Formula & System & Theory & Remark & Barrier to the wall stepping through the defect in the more favorable direction [eV] & Barrier to the wall stepping through the defect in the less favourable direction [eV] & Largest overall uphill energy for the domain wall to get past the defect, easier of the two directions [eV] & Overall energy barrier for the domain wall to pass the defect, harder direction [eV] \\
\hline
Sc on the Hf sublattice at the 180° domain boundary on (010) in polar orthorhombic Hf$_{0.5}$Zr$_{0.5}$O$_2$ (Pca2_1, No. 29) & with the tetragonal pattern reversed and the polar layers in register, which is locally Pbca, cations ordered in planes that alternate along c, charge -1, defect at (0, 0, 0) of the non-polar parent's cell, one defect per 53 Å² of wall, wall moving with oxygen crossing the cation plane & r²SCAN+rVV10 & not checked against measurements; uncorrected for its images' field, which can attract the wall & 0.802 & 0.811 & 0.802 & 0.811 \\
polar orthorhombic Pca2₁ HfO$_2$ with Gd on an Hf site paired with a vacant O site at the 180° domain wall on (010) & with the tetragonal pattern reversed and the polar layers in register, which is locally Pbca, charge +1, defect at (0, 0, 0) and (0.25, -0.25, 0.25) of the non-polar parent's cell, 3-fold O site, one defect per 53 Å² of wall, wall moving with oxygen crossing the cation plane & LDA on r²SCAN+rVV10 geometries & not checked against measurements; uncorrected for its images' field, which can attract the wall & 0.850 & 0.979 & 0.959 & 0.999 \\